When the (121) surface of Th4OsBi3 [P2/c] is calculated with r2SCAN+rVV10, the vacuum work function is 3.77 eV.